Computed values

hydroxylated monoclinic HfO2(-111), with 2.3 terminal OH and 2.3 bridging OH per nm², reaction O-H* + SiH3(NiPr2) → O-SiH3* + HNiPr2 (first ligand exchange), 1.31 nm² cell; r2SCAN+rVV10; interatomic distance of the newly created Si-O bond in the reaction product 1.61 Å
hydroxylated α-Al2O3 (0001) with a bridging OH density of 15.3 nm⁻², reaction O-H* + SiHMe(OEt)2 → O-SiHMe(OEt)* + EtOH (first ligand exchange), 1.37 nm² cell; r2SCAN+rVV10; Si–O interatomic distance for the new bond in the product structure 1.62 Å
SiO2(101) (α-cristobalite, 4.9 single silanols/nm²), reaction O-SiMe(OMe)2* + H2O → O-SiMe(OH)(OMe)* + MeOH (co-reactant's ligand exchange; following O-H* + SiMe(OMe)3 → O-SiMe(OMe)2* + MeOH; the grafted Si is bonded to one O of the surface), 1.63 nm² cell; r2SCAN+rVV10; Si–O interatomic distance for the new bond in the product structure 1.64 Å; H–O interatomic distance for the new bond in the product structure 0.98 Å